Simulation summary

crystal, symmetry, system, theory, energy difference ΔE vs. the rutile-type polymorph [meV per atom]
bismuth dioxide, "P4_2/mnm, no. 136", starting from the Imma phase, RPA@r²SCAN, -0.51
calcium hydride, "Fm-3m, no. 225", starting space group Pbcn, SevenNet-0 (machine-learned potential), -133.3